{"formula": "Ru on a Si site at the Σ5 (310)[001] symmetric tilt grain boundary of CaF2-type NiSi2", "case": "one solute atom per 0.92 nm²", "xc": "r2SCAN", "remark": "not checked against measurements", "min E_seg vs. substitutional solute in bulk NiSi2 (E_seg < 0: segregation favored) [eV]": -0.44}
{"formula": "Sb_Si at the coincidence-site-lattice interface between Si-terminated NiSi2(111) and O-terminated α-quartz SiO2(0001)", "case": "substituting for Si 1.5 Å from the interface plane, one solute atom per 0.88 nm², matched at 7:4 surface cells, rotated by 19.1°, SiO2 strained by 2.4% and 2.4%", "xc": "r2SCAN", "remark": "not checked against measurements; an idealized interface, with no sites tried inside the SiO2; the partner has distorted", "ΔE_seg from a substitutional site in bulk NiSi2 (negative = attractive) [eV]": -1.63}